compound; system; method; lowest q = 0 optical phonon frequency ν_opt (minus sign if imaginary) [cm^-1]
B4 magnesium selenide; -3% biaxial strain in the (10-10) plane; DFT (PBEsol); 50.78